Computed values

As vacancy close to the interface between Al2O3 and the cation-terminated (001) surface of In0.5Ga0.5As, In0.5Ga0.5As side of interface 1 (upper cation-terminated (001) face, against Al2O3), 2.0 Å deep, coordinated by 2 Ga + 2 In
functional: HSE06
remark: one site in one model; shallow levels aren't counted; includes a wider rearrangement of the stack
stable charge across the gap of In0.5Ga0.5As: 1 e